DFT results

NiCo2Ru2 (space group No. 10), biaxially strained by -2% in the (001) plane by rev-vdW-DF2 -> net magnetization 0.7 Bohr magnetons per atom
EuB2 (space group No. 139), constrained to the EuC2 lattice by DFT-r2SCAN -> net magnetization 2.2 Bohr magnetons per atom
Co4GeSi (space group P4/mmm) by DFT-PBEsol -> net magnetization 0.2 Bohr magnetons per atom
MgMn2Au2Sn (space group Imm2) by N12 (remark: not the ground state; doubtful: it relaxed to a cell whose proportions differ from the given one's by over 8%) -> net magnetization 1.2 Bohr magnetons per atom
MnSi2 (space group P4/mmm) by DFT (LDA) -> net magnetization 0.0 Bohr magnetons per atom
BeMn2O3 (space group Imm2), on the lattice of BeZn2O3 by DFT-PBEsol -> net magnetization 1.6 Bohr magnetons per atom
NiC2N2Se2 (space group No. 12) by r2SCANh -> net magnetization 0.3 Bohr magnetons per atom
RuLaBa2O6 (space group No. 148), biaxially strained by +0.75% in the (0001) plane by DFT (LDA) (remark: not the ground state) -> net magnetization 0.3 Bohr magnetons per atom
InCo7 (space group No. 225), constrained to the Rh7In lattice by DFT-PBEsol -> net magnetization 1.5 Bohr magnetons per atom
CoBi2O6 (space group P-31m) by DFT-HSE06 -> net magnetization 0.3 Bohr magnetons per atom
Ti3TaCN3 (space group No. 156), constrained to the TaW3CN3 lattice by DFT-PBEsol -> net magnetization 0.1 Bohr magnetons per atom
RuLa2KO6 (space group No. 12) by DFT (LDA) (remark: not the ground state) -> net magnetization 0.3 Bohr magnetons per atom
MnW2Se4Te2 (space group No. 156) by HSE12 (remark: not the ground state) -> net magnetization 0.4 Bohr magnetons per atom
wolframite nickel tungsten oxide, biaxially strained by -1% in the (001) plane by TASK (remark: not the ground state) -> net magnetization 0.3 Bohr magnetons per atom
Hf2MoS6 (space group No. 148) by r2SCAN-L -> net magnetization 0.2 Bohr magnetons per atom
Co4RhNb (space group No. 216) by DFT-PBEsol -> net magnetization 0.9 Bohr magnetons per atom